Computed values

We ran DFT-r2SCAN on a (010)-oriented surface of Pd-Au-In compound PdAu6In2 [#12] (slab thickness = 4.1 Å) (remark: doubtful: the cells may differ in a second way, such as a distortion that only some of them made, so their differences needn't come from the stated change) and found that its electronic density of states near the Fermi level (within about 0.2 eV) is 0.243 states/eV per atom. When a (0001)-oriented surface of Rh-Ni compound Rh4Ni [#166] (slab thickness = 10.7 Å) is calculated with DFT-PBEsol, the electronic density of states near the Fermi level (within about 0.2 eV) is 1.748 states/eV per atom, the near-EF spin polarization is -11.87 % and the max. atomic spin moment ms is 0.511 μB. We ran r2SCAN+D3(BJ)-ATM on a (10-10)-oriented surface of hafnium copper telluride (Hf6CuTe2) [#189] (slab thickness = 13.0 Å) and found that its electronic density of states near the Fermi level (within about 0.2 eV) is 0.941 states/eV per atom. We ran DFT-PBEsol on vanadium aluminum nitride (V2AlN) [#194] and found that its electronic density of states near the Fermi level (within about 0.2 eV) is 0.671 states/eV per atom, its VRH shear modulus G is 137.4 GPa, its isotropic Young's modulus in the Voigt–Reuss–Hill (VRH) scheme is 332.2 GPa, its single-crystal elastic constant C11 is 354.2 GPa, its single-crystal elastic constant C12 is 68.53 GPa and its single-crystal elastic constant C13 is 128.8 GPa. We ran DFT-PBEsol on a (110)-oriented surface of Ti-Nb compound TiNb [#123] (slab thickness = 14.5 Å) and found that its electronic density of states near the Fermi level (within about 0.2 eV) is 1.611 states/eV per atom. When OsO2Cl2 [I4/mmm] is calculated with rMS-RPBEl, the electronic density of states near the Fermi level (within about 0.2 eV) is 0.673 states/eV per atom, the near-EF spin polarization is -31.48 % and the max. atomic spin moment ms is 0.290 μB. We ran vdW-DF2 on a (10-10)-oriented surface of La-Rh-Cu-In compound La3Rh2CuIn3 [#189] (slab thickness = 19.5 Å) and found that its electronic density of states near the Fermi level (within about 0.2 eV) is 0.680 states/eV per atom. We ran BEEF-vdW on Hf4MnFe3 [P4/mmm] and found that its electronic density of states near the Fermi level (within about 0.2 eV) is 0.543 states/eV per atom, its near-EF spin polarization is -18.68 % and its max. atomic spin moment ms is 0.243 μB.